DFT results

## Ru2Co3Ag (space group P4/mmm)
PBEsol results
remark: doubtful
density of states N(E) averaged over approximately E$_{F}$ ± 0.2 eV: 1.246 states/eV per atom
DOS spin polarization near E$_{F}$: -9.27 %
VRH shear modulus G: 122.7 GPa
E$_{VRH}$: 309.2 GPa
C11: 427.4 GPa
C12: 59.24 GPa

## InBNAs (space group R3m, no. 160)
r2SCAN results
density of states N(E) averaged over approximately E$_{F}$ ± 0.2 eV: 0.160 states/eV per atom

## Hf3RhCu2 (space group P4/mmm)
vdW-DF-cx results
density of states N(E) averaged over approximately E$_{F}$ ± 0.2 eV: 1.080 states/eV per atom

## In$_{2}$Ga$_{2}$N$_{3}$Sb (space group R3m, no. 160)
PBEsol results
density of states N(E) averaged over approximately E$_{F}$ ± 0.2 eV: 0.198 states/eV per atom
VRH shear modulus G: 27.68 GPa
E$_{VRH}$: 75.69 GPa
C11: 133.3 GPa
C12: 65.18 GPa
C13: 75.59 GPa

## AuGe (space group P63/mmc)
PBEsol results
density of states N(E) averaged over approximately E$_{F}$ ± 0.2 eV: 0.328 states/eV per atom
average Fermi velocity: 10.73 10⁵ m/s
Drude ħω_p (rms average over x, y and z): 7.463 eV
bare in-plane plasma frequency ω$_{p}$,ab: 7.614 eV
unscreened plasma frequency along c: 7.151 eV
orientation-averaged ρλ product: 9.908 10⁻¹⁶ Ω m²

## β-tin
PBEsol results
density of states N(E) averaged over approximately E$_{F}$ ± 0.2 eV: 0.468 states/eV per atom
average Fermi velocity: 12.80 10⁵ m/s
Drude ħω_p (rms average over x, y and z): 9.114 eV
bare in-plane plasma frequency ω$_{p}$,ab: 9.384 eV
unscreened plasma frequency along c: 8.548 eV
orientation-averaged ρλ product: 8.373 10⁻¹⁶ Ω m²

## WPtAu (space group I4mm, no. 107), in the unit cell of WPtNi
PBEsol results
density of states N(E) averaged over approximately E$_{F}$ ± 0.2 eV: 0.446 states/eV per atom
average Fermi velocity: 6.470 10⁵ m/s
Drude ħω_p (rms average over x, y and z): 6.670 eV
bare in-plane plasma frequency ω$_{p}$,ab: 7.172 eV
orientation-averaged ρλ product: 8.471 10⁻¹⁶ Ω m²
ρλ figure of merit for basal-plane transport: 7.460 10⁻¹⁶ Ω m²

## AuPd (space group P$\bar{6}$m2, no. 187)
SCAN+rVV10 results
density of states N(E) averaged over approximately E$_{F}$ ± 0.2 eV: 0.597 states/eV per atom
average Fermi velocity: 5.413 10⁵ m/s